Calculated properties

Y$_{2}$Rh$_{2}$In (010) surface (space group Immm, #71), 8.7 Å thick film by DFT-r2SCAN → calculated bandgap 0.00 eV
CaTlTeI (space group R3m, #160), two-dimensional structure, 1 monolayer by DFT-HSE06 → calculated bandgap 3.06 eV